* tetragonal VK$_{3}$O$_{4}$ (I-42m): r²SCAN α$_{h}$ 12.8, mean longitudinal optical phonon energy 39 meV
* Cu2ZnSnS4 (P-42c), electrons: HSE06+SOC (S²σ/τ)_max at T = 300 K subject to abs(S) ≥ 100 μV/K 1.6 ×10¹⁰ W/(m K² s), (S²σ/τ)_max at T = 600 K subject to abs(S) ≥ 100 μV/K 4.5 ×10¹⁰ W/(m K² s), (S²σ/τ)_max at T = 900 K subject to abs(S) ≥ 100 μV/K 19 ×10¹⁰ W/(m K² s)
* Sr3Te2S (P-3m1): r2SCAN+rVV10 one-dimensional r.m.s. amplitude of vibration of strontium atoms at 0 K 0.044 Å, one-dimensional r.m.s. amplitude of vibration of tellurium atoms at 0 K 0.040 Å, one-dimensional r.m.s. amplitude of vibration of sulfur atoms at 0 K 0.056 Å
* double perovskite WZnSr$_{2}$O$_{6}$ (P2$_{1}$/c): r²SCAN average phonon frequency of the Sr atoms 128 cm-1, average phonon frequency of the Zn atoms 175 cm-1, average phonon frequency of the W atoms 195 cm-1, average phonon frequency of the O atoms 412 cm-1
* cubic Cd$_{3}$MgSe$_{4}$ (P-43m): r2SCAN+rVV10 specific heat c$_{v}$ at 298 K 0.280 J/(g K)
* monoclinic MgB$_{2}$O$_{4}$ (C2/c): r²SCAN atomic volume 7.8 Å3/atom
* PtGeS3 (C2/m), at 300 K: r2SCAN+rVV10 lattice thermal conductivity 20 W/mK, κ$_{L}$ (isotopically pure) 21 W/mK, lattice thermal conductivity including grain-boundary scattering (100 nm grains) 10 W/mK, phononic thermal diffusivity 12 mm²/s, C$_{V}$/V 1.68 MJ/(m³ K), C$_{v}$-weighted anharmonic phonon linewidth as % of frequency 0.56
* orthorhombic BaKPS$_{4}$ (Pnma): r2SCAN and r2SCAN+rVV10 ε(0) 8.3